First-principles data

Compound	Symmetry	Case	Method	Harmonic isotopic shift Δν relative to ¹²C on ¹³C labeling of the defect's C atom [cm-1]
molybdenite (molybdenum disulfide)	P63/mmc	complex formed by a C atom occupying a S lattice site and a Se atom occupying a S lattice site, 2H polytype, at the measured lattice, charge 0, C3v symmetry, local vibrational mode: the highest of 3, 2-fold degenerate	r2SCAN meta-GGA	-22.9